Computed values

DFT (PBEsol) gives the (100) surface of Pb7Se6Te (space group C2/m) (13.6 Å film) an ionization potential (IP) of 4.50 eV.

r²SCAN+D3(BJ) predicts that a (11-20) slab of InGaPSb (space group P3m1) (4.2 Å thin film) has an ionization potential (IP) of 5.44 eV.

PBE0-1/3 predicts that silver on the copper site (Ag(Cu)) in Cu2In2S3Te (space group C2) (substitution level 1/8) has a computed widest band gap in the vicinity of the Fermi level of 2.544 eV and a computed energy of the lowest unoccupied state relative to the highest occupied state of 2.544 eV.

PBEsol+DMFT gives Ba4MnNi3As4N2 (space group P1) a highest long-lived on-site d-electron moment in the paramagnetic (PM) phase of 2.469 Bohr magnetons and a maximum short-time (τ = 0) d-shell moment of 2.974 Bohr magnetons.

rMS-RPBEl predicts that a (110) slab of SrLaCoH6 (space group F-43m) (7.7 Å thin film) (remark: doubtful) has a magnetization M of 0.22 μB/atom.

HSE06+D3 gives a two-dimensional crystal of ZrSSe (space group Pmn21) (5-layer stack) (remark: doubtful: the cell may not be fully relaxed) a vertical height h between the lowest and highest atoms of 27.83 angstrom and an average interlayer spacing of 6.162 angstrom.

DFT-LDA gives a (101) slab of Nb5Te4 (space group I4/m) (6.8 Å thin film) a D(E) averaged from about 0.2 eV below to about 0.2 eV above EF of 0.681 states/eV per atom.

GAM predicts that Mg3ZnW4O16 (space group C2) (remark: doubtful: it includes the strain energy of another functional's geometry) has a ΔEf of -1.90 eV atom⁻¹.

SevenNet-l3i5 (machine-learned potential) gives Eu2Co3RuSi4 (space group C222) a modulus of rigidity (Hill average) of 54.08 GPa, a Young's modulus E in the Hill approximation of 138.9 GPa, a highest zone-center phonon frequency of the computed cell of 402.2 cm⁻¹, a mixing enthalpy with respect to I4/mmm EuRu2Si2 and I4/mmm EuCo2Si2 of 13.18 meV/atom, a ν_VRH of 0.284 and a polycrystalline longitudinal sound velocity of 4.997 km s⁻¹.

r2SCAN meta-GGA predicts that TiNb11 (space group P2/m) has a volume per atom of 17.9 A^3/atom.

HSE06 hybrid DFT predicts that MgY2GeO6 (space group R-3) has a computed minimum direct band gap of 6.811 eV.

HSE06 hybrid DFT gives a (001) slab of Ca2MnN3 (space group P-1) (11.5 Å thin film) a highest spin moment of any atom of 1.389 Bohr magnetons.